First-principles data

formula & symmetry & system & functional & remark & result \\
\hline
amorphous In-Zn oxide (In:Zn = 2:1) & - & Zn atom (bonded to 4 O at 1.94 to 2.07 Å), defect-free, quenched sample 2 & LAK on r2SCAN geometries & such values missed their lab check; a learned potential made the glass & ⁶⁷Zn NQCC (C_Q) 17.6 MHz \\
gaseous AlHEt⁺ & - & singlet, cation of: ethylhydridoaluminium & ωB97X-D3(BJ) & - & net Hirshfeld charge on the Al atom 0.99 e; q$_{Hirshfeld}$(terminal H on central Al) -0.06 e; q$_{Hirshfeld}$(Et) 0.07 e \\
Si(OH)$_{3}$(OCH$_{2}$CH$_{3}$) + HF reaction yielding CH$_{3}$CH$_{2}$OH + SiF(OH)$_{3}$ in water & - & 1 molar in pure water, molecules treated as undissociated, explicit solvent omitted & ωB97M-V/C-PCM//B3LYP-D4 & checked against only a few measurements & ΔG of reaction (25 °C) -41.3 kJ mol⁻¹ \\
L12 LuPt$_{3}$ & - & crystal structure from r2SCAN & LAK + Boltzmann transport with a constant relaxation time & the same calculation in r2SCAN missed its lab check on Hall coefficients for a constant mean free path & ordinary R$_{H}$ at 295 K (low-field limit, negative if electron-like) 2.41 ×10⁻¹⁰ m³/C \\
Ti$_{5}$Si$_{3}$ & P6$_{3}$/mcm, no. 193 & $\mathrm{W_{Si}}$, rich limits from the elemental reference phases or the onset of spontaneous vacancy formation, neglecting secondary compound phases & PBEsol on r2SCAN geometries & not checked against measurements & solution energy of W under Ti-rich conditions, relative to bulk W 1.25 eV; solution energy of W under Si-rich conditions, relative to bulk W 3.49 eV \\
180° wall with an (010) wall plane in the polar o-phase (Pca2_1) of HfO$_{2}$ & - & with the tetragonal pattern reversed and the polar layers in register, which is locally Pbca, strained across the polar axis by 0% along a and +3% along b & r2SCAN+rVV10 & - & mean Hf bond length inside a domain 2.157 Å; mean Hf bond length at the domain wall 2.155 Å; mean Hf bond length at the transition state for domain-wall motion 2.196 Å \\
Si(100)-(2×1):H with H–Si–Si–H dimers & - & Cl atom (in Cl3In; bonded to In, and to Si of the surface) of reacted InCl3 (inserted into a surface Si-Si bond), areal coverage of 0.85 per square nanometer & PBEsol ΔSCF on r2SCAN+rVV10 geometries & not checked against measurements; other products may be lower & ΔE$_{B}$(Cl 2p3/2) relative to In-bonded Cl in InCl$_{3}$ gas -1.64 eV \\
reaction YOF(g) + e⁻ → YO⁻(g) + F(g) & - & - & B2GP-PLYP-D3(BJ)//ωB97X-D3(BJ) & not checked against measurements & 0 K thermochemical threshold energy 4.60 eV \\
gaseous CH3SSCH2 & - & - & ωB97M-V//ωB97X-D3(BJ) & not checked against measurements & first adiabatic ionization energy (cation relaxes to a rearranged structure) 6.76 eV \\
amorphous indium zinc oxide with an atomic In:Zn ratio of 1:3 & - & Zn atom (bonded to 4 O; 3.93 Å from the defect) at interstitial H (charge -1; as H on metal; nearest metals Zn at 1.6 Å, Zn at 1.9 Å, In at 2.9 Å, Zn at 3.0 Å and Zn at 3.0 Å) & DFT-r2SCAN & such values missed their lab check; a learned potential made the glass; usually not the lowest form at this charge; the sign means little, as η is near 1 & ⁶⁷Zn NQCC (C_Q) 21.7 MHz; asymmetry η$_{Q}$ of the quadrupole coupling tensor 0.95 \\
gas-phase reaction between OsO$_{4}$ and H$_{2}$O yielding the addition product OsO$_{3}$(OH)$_{2}$ & - & - & transition-state theory with Eckart tunneling on CCSD(T)//ωB97X-D3(BJ) & not checked against measurements; may be far slower at low pressure; its basis overbinds saddles with such heavy atoms, so the barrier is probably too low & log10(k$_{∞}$/cm³ molecule⁻¹ s⁻¹) at 100 °C -28.7; log10(k$_{∞}$/cm³ molecule⁻¹ s⁻¹) at 200 °C -25.4; log10(k$_{∞}$/cm³ molecule⁻¹ s⁻¹) at 300 °C -23.2; log10(k$_{∞}$/cm³ molecule⁻¹ s⁻¹) at 400 °C -21.5 \\
the reaction SiCl2* → SiCl* + Cl* on W(110) & - & - & rev-vdW-DF2 & not checked against measurements & ΔE of reaction with adsorbates at infinite separation -1.28 eV \\
amorphous InGaZnO$_{4}$ with a low mass density of 5.53 g cm⁻³ & - & Zn atom (bonded to 4 O at 1.94 to 2.07 Å), melt-quench model no. 6, without defects & r2SCAN with semicore states & such values missed their lab check; a learned potential made the glass & ⁶⁷Zn NQCC (C_Q) -23.0 MHz \\
gas-phase reaction Al(CH3)3 + Si(OH)2(OSiH3)2 → Al(OSi(OH)(OSiH3)2)(CH3)2 + CH4 & - & second reactant: a molecular model of a geminal silanol; surface modeled: silica & PW6B95-D3(BJ)//ωB97X-D3(BJ) & not checked against measurements; the new group bends back onto the metal, which a surface may not allow & enthalpy change of the reaction at 298 K -187.6 kJ mol⁻¹ \\
five-coordinate site of GaF$_{3}$(01$\bar{1}$2) & - & reaction Ga* + 3 F* + 2 Hacac(g) → Ga vacancy + GaF(acac)2(g) + 2 HF(g) at a top Ga atom (originally bonded to 5 F), 2.01 nm² surface cell & RPBE//r2SCAN+rVV10 & r2SCAN+rVV10 missed its lab check on which materials etch & energy of the overall reaction per atom removed 1.84 eV \\
2nd intermediate of Si-O scission in SiO$_{2}$ wet etching (etchant NH$_{3}$, water solvent, cluster model Si(OH)F$_{2}$-OSiH$_{3}$) & - & 3 further explicit waters, etchant at 1 mol/L, associative path; at this point: adduct & B3LYP-D4/C-PCM & - & Si–O distance to the leaving group 1.704 Å; silicon–nitrogen distance in the new bond 1.959 Å; angle between the newly bound group and the leaving group at the reaction center 88 deg \\
the sublimation NbOCl3(s) → NbOCl3(g) & - & chain structure, space group P-421m, 4 formula units per primitive cell & rev-vdW-DF2 & this method missed its lab check on differences between like compounds; probably too high, as the crystal has no thermal expansion or disorder; the crystal's vibrations may need more k-points & ΔS$_{subl}$ (T = 298 K, P = 1 bar) 203 J/(mol K) \\
amorphous SiO$_{2}$ containing 1.4 free OH per nm² & - & reaction Si* + 2 B(CH3)3(g) → [2 B in Si's place, with 2 CH3 adsorbed]* + Si(CH3)4(g) at a top Si atom (originally bonded to 4 O), 1.45 nm² surface cell & RPBE//r2SCAN+rVV10 & not checked against measurements; a state may be metastable; one patch of a glass that a learned potential made; the site is in a strained three-membered ring; the surface is metastable, as it has a lower form & reaction energy for the conversion step -1.45 eV \\
self-trapped holes (a peroxide at charge +2) in amorphous Ga-Zn oxide (Ga:Zn = 5:1) & - & on atoms within a few Å of an O site at the top of the valence band, originally bonded to Zn at 1.89 Å, Ga at 1.90 Å, Zn at 1.95 Å & HSE06 (relaxed in HSE06) & a learned potential made the glass; not checked against measurements, and a related check on crystals missed; one site in one model & effective electron correlation energy (U) -0.61 eV \\
hydroxylated wurtzite ZnO(0001) (5.6 bridging OH nm⁻²) & - & reaction O-H* + O-ZnEt* → (O)2Zn* + C2H6 (later ligand exchange; following O-H* + ZnEt2 → O-ZnEt* + C2H6; the grafted Zn is bonded to one O and one OH of the surface), 1.08 nm² surface cell & r2SCAN+rVV10 & may be largely strain; the polar slab has an unscreened field & new Zn-O bond length in the product 1.91 Å \\
Al(111) with 0.9 Br per nm² on its terrace & - & etch step *AlBr2 + *Br → AlBr3(g) (the Al is an adatom, and takes Br from the terrace), 1.10 nm² cell & transition-state theory on rev-vdW-DF2//r2SCAN+rVV10 & not checked against measurements; the products lie above the transition state & log10 of the rate constant of crossing the barrier in s⁻¹ from the start of the path, 600 °C 12.3 \\
Se-substitutional Cr in freestanding ML 2H-MoSe$_{2}$ & - & - & r2SCAN+rVV10 & not checked against measurements & formation energy when neutral (from bcc Cr and solid Se) 3.70 eV \\
the reaction Ir(CH2CHCH2)* + O* → Ir* + CH2CH(CH2)O* on Ir(211) & - & - & optB88-vdW//rev-vdW-DF2 & this method puts whole depositions too far uphill & ΔE of reaction with adsorbates at infinite separation 1.23 eV \\
Cu(111) with adsorbed SiClCH₃ & - & - & rev-vdW-DF2 & this method missed its lab check & formation energy relative to CH$_{4}$(g), SiH$_{4}$(g), HCl(g) and H$_{2}$(g) -1.03 eV \\